Sn2Ni3Cu2 (Cm), sheared by +4.5% between the [100] and [010] axes by r2SCAN => mean density of states in a window of roughly ±0.2 eV centred on EF 0.608 states/eV per atom, E(ε) − E(0) 2.319 meV/atom, tangential stress 1.131 GPa
chalcopyrite MgGeP2 by HSE06 => unit-cell parameter a 5.754 Å, unit cell dimension c 10.61 Å, D_calc 3.005 g/cm^3, mean nearest-neighbour (NN) spacing 2.380 Å, d_min(Ge–first shell) 2.328 Å, longest Ge–neighbour distance in the first coordination sphere 2.328 Å; vs measured: MgGeP2 (sphalerite, F-43m): density = 2.92 g/cm³ (298 K, X-ray)